{"formula": "Ga3Si2As3", "sg": "R3m", "xc": "DD-r²SCANH with spin-orbit coupling", "theoretical bandgap energy [eV]": 0.81}
{"formula": "CdIn", "sg": "Cmcm", "xc": "r2SCAN meta-GGA", "theoretical bandgap energy [eV]": 0.00}
{"formula": "ZnIn2SnP4", "sg": "I-4", "xc": "G0W0 with spin-orbit coupling", "theoretical bandgap energy [eV]": 1.50}
{"formula": "Sr4GeSiB4O14", "sg": "P1", "xc": "G0W0 with spin-orbit coupling", "theoretical bandgap energy [eV]": 7.75}
{"formula": "SrMgZnN2", "sg": "P3", "xc": "HSE06 hybrid DFT", "theoretical bandgap energy [eV]": 2.15}
{"formula": "Ba2SrO3", "sg": "Immm", "xc": "G0W0 with spin-orbit coupling", "theoretical bandgap energy [eV]": 4.12}
{"formula": "TiTa3O6", "sg": "R-3", "case": "no spin", "xc": "HSE06 hybrid DFT", "theoretical bandgap energy [eV]": 1.31}
{"formula": "Ta4CN", "sg": "C2/m", "xc": "r2SCAN meta-GGA", "theoretical bandgap energy [eV]": 0.00}
{"formula": "YScTe3Se", "sg": "P-1", "xc": "r2SCAN meta-GGA", "theoretical bandgap energy [eV]": 0.61}
{"formula": "HfNb2C3", "sg": "P-3m1", "xc": "r2SCAN meta-GGA", "theoretical bandgap energy [eV]": 0.00}
{"formula": "ScZr2B4N", "sg": "R3m", "xc": "r2SCAN meta-GGA", "theoretical bandgap energy [eV]": 0.00}
{"formula": "rhombohedral BTO", "xc": "HSE06 hybrid DFT", "theoretical bandgap energy [eV]": 3.98, "measured": "BaTiO3 (P4mm): band gap 3.4 eV"}
{"formula": "Ba9Cd4Sb8Te", "sg": "Pmc21", "xc": "HSE06 hybrid DFT", "theoretical bandgap energy [eV]": 0.54}
{"formula": "Ag3CuSi2Te6", "sg": "P-1", "xc": "HSE06 hybrid DFT", "theoretical bandgap energy [eV]": 1.33}
{"formula": "BaTiHO2", "sg": "P4/mmm", "xc": "r2SCAN meta-GGA", "theoretical bandgap energy [eV]": 0.00}
{"formula": "BeGaAsTe", "sg": "R3m", "xc": "DD-RSH-CAM with spin-orbit coupling", "theoretical bandgap energy [eV]": 1.75}